Calculated properties

Within DFT-r2SCAN, YbMn₄Al₈ (space group I4/mmm, No. 139) (remark: With all its spins parallel, the crystal lies 24 meV per spin above this order in r2SCAN, which is far less than in the model. So its spins don't follow the model, and none of these values can be relied on) is found to have an average manganese spin moment with its induced spin polarisation included of 2.62 μB.
Within DFT-r2SCAN, BaRhF₆ (space group R3̄, No. 148) is found to have an average rhodium spin moment with its induced spin polarisation included of 1 μB.
SrCoZr₂N₄ (space group Cmcm, No. 63) was studied in DFT-r2SCAN, where its average cobalt spin moment with its induced spin polarisation included equals 2.55 μB.
YVO₃ (space group Imma, No. 74) was studied in r2SCAN+U, where its average vanadium spin moment with its induced spin polarisation included equals 2 μB.
Within r2SCAN+U, CrVO4-type TiPO4 (space group Cmcm) is found to have an average titanium spin moment with its induced spin polarisation included of 1 μB.
KTlAgF₆ (space group C2, No. 5) was studied in DFT-r2SCAN, where its average silver spin moment with its induced spin polarisation included equals 1 μB.
Within DFT-r2SCAN, MgCo₂Ga₃ (space group Cmcm, No. 63) (remark: With all its spins parallel, the crystal lies 24 meV per spin above this order in r2SCAN, which is far less than in the model. So its spins don't follow the model, and none of these values can be relied on) is found to have an average cobalt spin moment with its induced spin polarisation included of 0.69 μB.
Within DFT-r2SCAN, CaLaMgAg (space group P4mm, No. 99) is found to have an average lanthanum spin moment with its induced spin polarisation included of 0.23 μB.
Within DFT-r2SCAN, Zr₂Cr₂Ge₂C (space group C2/m, No. 12) is found to have an average chromium spin moment with its induced spin polarisation included of 2.01 μB.
Cs2RuO3 (space group P-62c) was studied in r2SCAN+rVV10, where its average ruthenium spin moment with its induced spin polarisation included equals 2 μB.
Zr₂MnGa (space group P4/mmm, No. 123) was studied in DFT-r2SCAN, where its average manganese spin moment with its induced spin polarisation included equals 2.72 μB.
RbPdF₄ (space group C2/c, No. 15) was studied in DFT-r2SCAN, where its average palladium spin moment with its induced spin polarisation included equals 1 μB.
ZrMnCoSi₂ (space group I4̄m2, No. 119) was studied in DFT-r2SCAN, where its average manganese spin moment with its induced spin polarisation included equals 3.4 μB and its average cobalt spin moment with its induced spin polarisation included equals 1.07 μB.
Within DFT-r2SCAN, MgNi₃C (space group Pm3̄m, No. 221) is found to have an average nickel spin moment with its induced spin polarisation included of 0.18 μB.
NiSeO₃ (space group Pnma, No. 62) was studied in r2SCAN+U, where its average nickel spin moment with its induced spin polarisation included equals 2 μB.
K₃Mn₂O₈ (space group C2/m, No. 12) was studied in DFT-r2SCAN, where its average manganese spin moment with its induced spin polarisation included equals 0.50 μB.
Mn₃SnO₈ (space group R3̄m, No. 166) was studied in r2SCAN+U, where its average manganese spin moment with its induced spin polarisation included equals 3 μB.
TlPdI₂Br₆ (space group P1, No. 1) was studied in r2SCAN+rVV10, where its average palladium spin moment with its induced spin polarisation included equals 0.80 μB.
Co2RhIrSe8 (space group P2/m) was studied in DFT-r2SCAN, where its average cobalt spin moment with its induced spin polarisation included equals 1.8 μB.
WOF₃ (space group P2₁2₁2₁, No. 19) was studied in r2SCAN+U, where its average tungsten spin moment with its induced spin polarisation included equals 1 μB.
Within r2SCAN+U, LiMnVO4 (space group Cmcm) is found to have an average manganese spin moment with its induced spin polarisation included of 5 μB.
Ba3Gd2MoO9 (space group C2/c) was studied in DFT-r2SCAN, where its average gadolinium spin moment with its induced spin polarisation included equals 7 μB.
Within r2SCAN+U, MnSi₂O₅ (space group C2/c, No. 15) is found to have an average manganese spin moment with its induced spin polarisation included of 5 μB.
Zr2NiAl3 (space group R-3m) was studied in DFT-r2SCAN (remark: With all its spins parallel, the crystal lies 10 meV per spin above this order in r2SCAN, which is far less than in the model. So its spins don't follow the model, and none of these values can be relied on), where its average zirconium spin moment with its induced spin polarisation included equals 0.55 μB and its average nickel spin moment with its induced spin polarisation included equals 0.39 μB.
CsKMn2Cl6 (space group C2/c) was studied in r2SCAN+U+rVV10, where its average manganese spin moment with its induced spin polarisation included equals 5 μB.
Within r2SCAN+U, KFeAsF₆ (space group C2, No. 5) is found to have an average iron spin moment with its induced spin polarisation included of 4 μB.
Ti₂PdPt (space group P4/mmm, No. 123) was studied in DFT-r2SCAN, where its average titanium spin moment with its induced spin polarisation included equals 0.76 μB.
Within r2SCAN+U, PbFeF₅ (space group C2/c, No. 15) is found to have an average iron spin moment with its induced spin polarisation included of 5 μB.
Within DFT-r2SCAN, V₄MnRu₃ (space group P4/mmm, No. 123) is found to have an average manganese spin moment with its induced spin polarisation included of 2.15 μB.
MgIn₂IrO₆ (space group R3, No. 146) was studied in DFT-r2SCAN, where its average iridium spin moment with its induced spin polarisation included equals 0.96 μB.
KGdHgSe₃ (space group Cmcm, No. 63) was studied in r2SCAN+rVV10, where its average gadolinium spin moment with its induced spin polarisation included equals 7 μB.
YZrCo4 (space group F-43m) was studied in DFT-r2SCAN, where its average cobalt spin moment with its induced spin polarisation included equals 0.89 μB.